DFT results

cubic manganese telluride in Fm3̄m, no. 225 | DFT-HSE06 (remark: not the ground state) | max. atomic spin moment ms: 4.481 Bohr magnetons [measured: MnTe (NiAs type, P63/mmc): ordered moment 5 μB (for Mn)]
monoclinic CoAgAlAs in Pm, no. 6, -2.25% biaxial strain in the (001) plane, other dimensions held | DFT-PBE | average nearest-neighbor distance: 2.425 angstrom | d_min(Ag–first shell): 2.614 angstrom | longest Ag–X distance (X = first-shell neighbor): 3.047 angstrom